Simulation summary

1. YFeSn2 [#2]: DFT-r2SCAN stiffness coefficient c44 13.7 GPa, stiffness coefficient c55 35.5 GPa, stiffness coefficient c66 30.9 GPa, stiffness coefficient c14 -2.7 GPa, stiffness coefficient c15 -1.1 GPa, stiffness coefficient c16 2.0 GPa
2. Fe3Ir [#10]: DFT-r2SCAN modulus of the Fe atomic spin moment with SO coupling 2.99 μ_B, modulus of the Ir atomic spin moment with SO coupling 0.86 μ_B, total spin magnetic moment with spin-orbit coupling 9.48 μB per formula unit